Calculated properties

When Rh substituting for Si in A15 Mo3Si in Pm-3n (1 in 8) is calculated with HSEsol, the density of states within about 0.4 eV of the Fermi energy is 0.404 states/eV per atom. We ran PET-OMAD-S (machine-learned potential) on a substitutional Lu impurity at the Pt site (Lu_Pt) (site 2 of 3) in Pt3Al in P4/mbm, no. 127 (1 of 24 replaced) and found that its substitutional energy is -1.2 eV.